Calculated properties

Ti2TaNbRu4 [P4/mmm], +2% uniaxial strain along [110]
functional: r2SCAN
average transverse strain: -0.736 %

ordered Sc$_{0.6}$In$_{0.4}$N [#166], under uniaxial strain of -1% in the [0001] direction
functional: PBEsol
average transverse strain: 0.207 %

Sn2PtS5Se [P3m1], +1% uniaxial strain along [0001]
functional: PBE+D3(BJ)
average transverse strain: -0.107 %

Zn$_3$HgS$_3$Se [#156], under uniaxial strain of +1% in the [1$\bar{1}$00] direction
functional: PBEsol
average transverse strain: -0.308 %

HfTiCN [#160], under uniaxial strain of +1.5% in the [0001] direction
functional: PBEsol
average transverse strain: -0.328 %

AlCuPt$_2$ [#123], under uniaxial strain of -1.5% in the [110] direction
functional: LDA
remark: doubtful
average transverse strain: 0.492 %

Tl2Ba2CuO6 [I4/mmm], -0.5% uniaxial strain along [001]
functional: PBEsol
remark: doubtful
average transverse strain: 0.190 %

W5Mo2N7 [P-6m2], -1% uniaxial strain along [0001]
functional: r2SCAN
average transverse strain: 0.312 %